| Compound | Symmetry | System | Functional | DOS near EF (about ±0.4 eV) [states/eV per atom] |
|---|---|---|---|---|
| monoclinic PdAuSn8 | P2/c, No. 13 | - | r²SCAN | 0.375 |
| orthorhombic Mg7InCu2Ga2 | I212121, No. 24 | dopants on mutually distant sites | r2SCAN+rVV10 | 0.348 |